Simulation summary

1. Pb3SSe2 [P21/m]: DFT (r2SCAN) lattice constant a 7.482 Å, lattice constant b 4.321 Å, lattice constant c 10.58 Å
2. GeSi2Ti3Zr3 (10-10) surface [P-62m], 6.1 Å film: MGGAC density of states within about 0.2 eV of the Fermi level 1.251 states/eV per atom
3. Co8N (111) surface [Fm-3m], 4.1 Å film: DFT (PBEsol) (remark: doubtful) spin polarisation near the Fermi level -26.45 %
4. η-Cu2OTi4, cadmium substitutional on copper (CdCu), 1 in 8: PBEsol+DMFT largest lasting moment of a d shell in the paramagnet 0.444 μB, largest instantaneous moment of a d shell 1.699 μB
5. Sc3Se2Te2 (001) surface [C2/m], 13.6 Å film: HISS work function 4.2 eV
6. orthorhombic Al6Mn, gold substitutional on aluminum (AuAl) (site 1 of 3), 1 in 24: hybrid DFT (HSE06) density of states within about 0.4 eV of the Fermi level 0.247 states/eV per atom
7. CrFr2Se2 [Ibam]: mBEEF density of states within about 0.4 eV of the Fermi level 0.365 states/eV per atom, spin polarisation near the Fermi level 100 %, largest spin moment on one atom 3.797 μB
8. Pt3S3Se2Te [Cm]: rVV10 density of states within about 0.4 eV of the Fermi level 0.238 states/eV per atom, shear modulus (Hill average) 29.40 GPa, Young's modulus (Hill average) 73.44 GPa, highest zone-centre vibration of the computed cell 320.1 cm⁻¹, energy of mixing from PtSSe and PtSTe in the Cm structure -2.206 meV/atom, Poisson's ratio (Hill average) 0.249